DFT results

Formula & Space group & System & Theory & Result \\
\hline
ordered Hf$_{0.5}$Zr$_{0.5}$O$_{2}$ & Cmmm, no. 65 & substitutional Gd impurity at the Hf site & r²SCAN & nearest-neighbour distance d$_{NN}$ of Gd (neighbour: O), charge 0 2.20 Å; off-center displacement of Gd (charge state 0) 0.17 Å \\
indium gallium zinc oxide & R3m, no. 160 & substitutional Gd impurity at the Zn site & r²SCAN & nearest-neighbour distance d$_{NN}$ of Gd (neighbour: O), charge +1 2.14 Å; off-center displacement of Gd (charge state +1) 0.03 Å \\
sinoite (disilicon dinitride oxide) & - & substitutional Gd impurity at the Si site & DD-RSH-CAM & nearest-neighbour distance d$_{NN}$ of Gd (neighbour: O), charge +3 2.09 Å; off-center displacement of Gd (charge state +3) 2.49 Å; nearest-neighbour distance d$_{NN}$ of Gd (neighbour: O), charge 0 2.07 Å; off-center displacement of Gd (charge state 0) 0.95 Å; nearest-neighbour distance d$_{NN}$ of Gd (neighbour: O), charge -1 2.06 Å; off-center displacement of Gd (charge state -1) 0.42 Å \\
alpha-quartz silica & - & substitutional Gd impurity at the Si site & HSE06 & nearest-neighbour distance d$_{NN}$ of Gd (neighbour: O), charge +3 2.08 Å; off-center displacement of Gd (charge state +3) 2.47 Å; nearest-neighbour distance d$_{NN}$ of Gd (neighbour: O), charge +1 2.11 Å; off-center displacement of Gd (charge state +1) 1.57 Å; nearest-neighbour distance d$_{NN}$ of Gd (neighbour: O), charge -1 2.10 Å; off-center displacement of Gd (charge state -1) 0.27 Å \\
Zn2SnO4 & P4122 & Gd on Zn's site, on the 4c site with 4 O neighbours at a mean 1.99 Å & HSE06 & nearest-neighbour distance d$_{NN}$ of Gd (neighbour: O), charge +1 2.13 Å; off-center displacement of Gd (charge state +1) 0.02 Å \\
rutile titanium dioxide & P4$_{2}$/mnm, no. 136 & substitutional Gd impurity at the Ti site & r²SCAN & nearest-neighbour distance d$_{NN}$ of Gd (neighbour: O), charge +1 2.13 Å; off-center displacement of Gd (charge state +1) 0.58 Å; nearest-neighbour distance d$_{NN}$ of Gd (neighbour: O), charge -1 2.15 Å; off-center displacement of Gd (charge state -1) 0.31 Å \\